formula  system  functional  remark  isotropic ¹⁷O hyperfine coupling [MHz]  principal ¹⁷O hyperfine value (smallest in size) [MHz]  principal ¹⁷O hyperfine value (middle in size) [MHz]  principal ¹⁷O hyperfine value (largest in size) [MHz]
amorphous InGaZnO4  O atom (neighbours Zn at 2.05 Å (which has 4 O), In at 2.08 Å (5 O), In at 2.12 Å (5 O), In at 2.23 Å (5 O); 4.55 Å from the defect) at an O vacancy holding one H (charge 0; as H on metal; the missing O was bonded to 1 In, 2 Ga and 1 Zn; nearest metals Ga at 1.8 Å, Zn at 2.1 Å, In at 2.3 Å, Ga at 2.4 Å and In at 3.3 Å)  LAK on r²SCAN geometries  not checked against measurements; a learned potential made the glass; it may ionize in a larger cell; this form is never the stable one in HSE06  -97.0  -87.0  -88.0  -117